First-principles data

compound & space group & method & mean atomic volume [Å³/atom] \\
\hline
Ti$_3$Ni$_4$Si$_4$ & Immm, no. 71 & r²SCAN & 12.8 \\